Computed values

RbKTl2Br4 in P2/m by DFT (r2SCAN) → formation energy -1.57 eV/atom
Ga4S4TeSe in Imm2 by PET-OMAD-S (machine-learned potential) → formation energy -0.60 eV/atom
Ba3CaSe4 in Cmmm by DFT (LDA) → formation energy -2.06 eV/atom
TiIrCuGa in F-43m by RPA@r²SCAN → formation energy -0.53 eV/atom